## CaNi3O6 in C2/m
r2SCAN+rVV10 results
total magnetic moment per atom: 0.00 μ_B/atom

## triclinic BaAcScHfO6 in P-1
DFT (r2SCAN) results
volume per atom: 14.2 Å3/atom

## orthorhombic KCuCo2Se3 in Fmmm
DFT (r2SCAN) results
theoretical density: 4.77 g/cm³
E_compound − E_competing phases: 38 meV/atom
cohesive energy (E_coh): 3.63 eV per atom

## hexagonal Hf2Zr3Au3B in P63/mcm
DFT (PBE) results
total magnetic moment per atom: 0.00 μ_B/atom

## stranskiite (CuZn2(AsO4)2)
DFT (r2SCAN) results
theoretical density: 5.03 g/cm³
E_compound − E_competing phases: -17 meV/atom
cohesive energy (E_coh): 4.11 eV per atom
measured: density = 5.23 g/cm³ (stranskiite, single crystal, measured specific gravity)

## monoclinic K2CuFeI6 in P21/c
r2SCAN+rVV10 results
highest magnetic moment on any atom: 3.75 μ_B
magnetisation μ0M: 0.00 T
min(E_non-FM) − EFM: -78.5 meV per magnetic atom

## tetragonal spinel CoV2O4, element: V
PBEsol+U+V (U and V by linear response) results
largest magnetic moment on any atom calculated with PBEsol+U+V: 2.50 μ_B

## tetragonal Hf2Os5B2 in P4/mmm
DFT (r2SCAN) results
theoretical density: 17.52 g/cm³
E_compound − E_competing phases: 298 meV/atom
cohesive energy (E_coh): 7.53 eV per atom
total DOS at the Fermi energy: 0.40 per eV per atom

## tetragonal Cs2SrTa2O7 in I4/mmm
r2SCAN+rVV10 results
total magnetic moment per atom: 0.00 μ_B/atom

## Li2CoBe2 in I4/mmm
DFT (r2SCAN) results
theoretical density: 2.65 g/cm³
E_compound − E_competing phases: 98 meV/atom
cohesive energy (E_coh): 3.13 eV per atom
total DOS at the Fermi energy: 0.24 per eV per atom

## ScTi2Al in I4/mmm
DFT (PBE) results
E_form: -0.17 eV per atom

## monoclinic Eu2H2(BH4)Cl in Cm
DFT (r2SCAN) results
highest magnetic moment on any atom: 6.72 μ_B
magnetisation μ0M: 1.34 T
min(E_non-FM) − EFM: 1 meV per magnetic atom

## monoclinic Rb3LaF6 in P21/c
hybrid DFT (HSE06) results
calculated direct band gap: 8.10 eV

## rhombohedral Sr5Mn3O12 in R-3
r2SCAN+U results
volume per atom: 13.8 Å3/atom

## Na2H(BH4) in Pmc21
DFT (r2SCAN) results
modulus of rigidity (G): 6.1 GPa
modulus of elasticity in tension: 16 GPa

## tetragonal Ra3Ba2Zr3O11 in P4/mmm
DFT (PBEsol) results
theoretical density: 7.42 g/cm³

## rhombohedral NiTcO3 in R32
r2SCAN+U results
total magnetic moment per atom: 0.00 μ_B/atom

## L21 Fe2TaAl
r2SCAN+rVV10 results
volume per atom: 12.5 Å3/atom

## orthorhombic GdScTa2B6 in Amm2
DFT (r2SCAN) results
E_form: -0.71 eV per atom

## thiospinel CoRh2S4
DFT (r2SCAN) results
theoretical density: 5.51 g/cm³
cohesive energy (E_coh): 4.53 eV per atom

## Cs2TlAgCl6 in Fm-3m
DFT (r2SCAN) results
E_form: -1.49 eV per atom

## rhombohedral KCoS2 in R-3m
DFT (PBE) results
volume per atom: 18.6 Å3/atom

## trigonal Na2ThF6 in P-3
DFT (r2SCAN) results
modulus of rigidity (G): 19.2 GPa
modulus of elasticity in tension: 51 GPa

## orthorhombic HfNiSi in Pnma
DFT (PBE) results
theoretical density: 9.97 g/cm³
E_compound − E_competing phases: -47 meV/atom
cohesive energy (E_coh): 6.13 eV per atom
total DOS at the Fermi energy: 0.15 per eV per atom